## CsBaFe4P4 in P4/mmm, tetragonal
DFT-r2SCAN results
calculated band gap: 0.00 eV

## rubidium phosphate (Rb3PO4) in I-42m, tetragonal
DFT-HSE06 results
calculated minimum direct band gap: 5.05 eV

## Cu2MnSnSe4 in I-4
DFT-HSE06 results
calculated band gap: 0.95 eV
measured: band gap 0.88 eV (kesterite, direct)

## MnAc2GeO6 in Fm-3m, cubic
r2SCAN+U results
largest atom-resolved magnetic moment: 4.13 μB
saturation magnetic polarisation J_s: 0.00 T
energy change from FM to the most stable non-FM ordering: -22 meV per magnetic atom

## TlV3O6(SeO3)2 in P63
r2SCAN+rVV10 results
rigidity modulus: 26 GPa
E: 66 GPa

## ordered Na0.4Li0.6BO2 in P21/c, monoclinic, gap: HSE06, wavelength: 589, thickness: 500
r2SCAN with independent particles and HSE06's gap results
polarization-dependent absorption edge shift: 0.62 eV
absorption coefficient at 589 nm: 0.00 per μm
ε_∞ (IPA): 2.44
Abbe number: 73.4

## Pb3Ir2Te3 in R-3, rhombohedral
r2SCAN+rVV10 results
heat of formation: -0.26 eV/atom

## UPdAs in P-3m1
DFT-r2SCAN results
cell volume per atom: 20.9 A^3/atom